[r2SCAN] Ni3Nb2B2 in Cmmm, No. 65: Nb 4d partial density of states at the Fermi level per eV per Nb atom = 0.69, Ni 3d partial density of states at the Fermi level per eV per Ni atom = 0.64, B 2p partial density of states at the Fermi level per eV per B atom = 0.078
[r2SCAN] AgTmSi in P-62m, No. 189: Tm 5d partial density of states at the Fermi level per eV per Tm atom = 0.23, Ag 4d partial density of states at the Fermi level per eV per Ag atom = 0.023, Si 3p partial density of states at the Fermi level per eV per Si atom = 0.10
[r2SCAN] In2ZnPt2RhZr3 in Amm2, No. 38: Zr 4d partial density of states at the Fermi level per eV per Zr atom = 0.83, Rh 4d partial density of states at the Fermi level per eV per Rh atom = 0.64, Pt 5d partial density of states at the Fermi level per eV per Pt atom = 0.18, Zn 3d partial density of states at the Fermi level per eV per Zn atom = 0.010, In 5s partial density of states at the Fermi level per eV per In atom = 0.034, In 5p partial density of states at the Fermi level per eV per In atom = 0.51
[r2SCAN] SnAl3Pt4Ca2 in P-4m2, No. 115: Ca 3d partial density of states at the Fermi level per eV per Ca atom = 0.34, Pt 5d partial density of states at the Fermi level per eV per Pt atom = 0.30, Al 3p partial density of states at the Fermi level per eV per Al atom = 0.39, Sn 5s partial density of states at the Fermi level per eV per Sn atom = 0.037, Sn 5p partial density of states at the Fermi level per eV per Sn atom = 0.58
[r2SCAN] Zn4Mg4Ca3 in Immm, No. 71: Ca 3d partial density of states at the Fermi level per eV per Ca atom = 0.76, Zn 3d partial density of states at the Fermi level per eV per Zn atom = 0.005
[r2SCAN] TcTa8 in I4/mmm, No. 139: Ta 5d partial density of states at the Fermi level per eV per Ta atom = 0.81, Tc 4d partial density of states at the Fermi level per eV per Tc atom = 0.37
[r²SCAN+rVV10] Sr5Ge2Bi2 in Cmce, No. 64: Sr 4d partial density of states at the Fermi level per eV per Sr atom = 0.075, Ge 4s partial density of states at the Fermi level per eV per Ge atom = 0.001, Ge 4p partial density of states at the Fermi level per eV per Ge atom = 0.18, Bi 6s partial density of states at the Fermi level per eV per Bi atom = 0.001, Bi 6p partial density of states at the Fermi level per eV per Bi atom = 0.28
[r²SCAN+rVV10] Ag2K2CsCl7 in I4/mmm, No. 139: Ag 4d partial density of states at the Fermi level per eV per Ag atom = 0.38, Cl 3p partial density of states at the Fermi level per eV per Cl atom = 0.20